formula  case  method  remark  result
clean GaN(000-1)-2×2 with Ga adatoms  reaction N2H4(g) → N2H3* + H* (dissociative adsorption; N2H3 goes to the Ga adatom and H to the N rest atom) at an adatom and the nearest rest atom (bare Ga and bare N), 1.05 nm² cell  HSE06-D3(BJ)//r2SCAN+rVV10  r2SCAN+rVV10 missed its lab check on barriers  activation barrier from the adsorbed state 0.45 eV; energy of the transition state above the separated reactants -1.45 eV; reverse barrier 1.56 eV
GaAs (F-43m) with Zn on 6.25% of the Ga sites (1.4×10²¹ cm⁻³)  periodic array of neutral dopants, at the undoped r2SCAN lattice, no spin-orbit coupling  DFT-r2SCAN  the same calculation in HSE06 missed its lab check  increase in the optical gap ΔE$_g$,opt 0.622 eV; free-hole optical mass m$_{opt}$ 0.439 m₀; unscreened plasma energy ħω_p 2.08 eV
1,2,4-triazole adsorbed on bare W(110)  molecular adsorption, coverage 0.88 nm⁻²  r2SCAN+rVV10  -  adsorption-induced deformation energy of the surface 0.30 eV; ΔE$_{def}$ of the adsorbate 2.48 eV; interaction energy between the deformed adsorbate and the deformed surface -5.35 eV; nonlocal dispersion component of E$_{ads}$ -0.54 eV
Rh_5 cluster supported on bare rutile TiO$_2$(110)  unreacted adsorbed state  DFT-PBEsol  the same calculation in r2SCAN+rVV10 missed its lab check; depends on the slab's thickness  energy of the heaped or upright form less the flat-lying form -0.97 eV
bare silicon (001) surface with a 2×1 reconstruction  band of the symmetric N-H stretch of NH2 bonded to Si (one mode per cell) at the reacting site after the step NH3(g) → NH2* + H* (at the two atoms of one dimer (bare Si and bare Si)), 2.4 nm² supercell  rev-vdW-DF2  the product may have lower forms  ν̃_harm 3407 cm^-1
gas-phase DEA reaction ZrCl$_3$ + e⁻ → ZrCl$_2$ + Cl⁻  -  CCSD(T)//ωB97X-D3(BJ)  not checked against measurements  thermodynamic energy threshold E$_{thr}$ at 0 K 1.76 eV
H$_2$O$_2$ adsorbate on a clean RuAl(110) substrate  molecular adsorption, coverage 1.00 nm⁻²  r2SCAN+rVV10  this method missed its lab check; at best metastable, as a reacted form is lower in r2SCAN+rVV10  adsorption energy E$_{ads}$ (negative = exothermic) -0.83 eV
the reaction CH3C(C)CHCCH2* → CH3C(C)CH* + CH2C* on Ru(0001)  -  harmonic transition-state theory on r2SCAN+rVV10//rev-vdW-DF2  the same calculation in rev-vdW-DF2 missed its lab check on barriers  200 °C forward rate constant, log10(k/s⁻¹) 6.3; 300 °C forward rate constant, log10(k/s⁻¹) 7.6; 400 °C forward rate constant, log10(k/s⁻¹) 8.4; log10 of the reverse rate constant in s⁻¹ at 300 °C, per site at unit coverages 4.4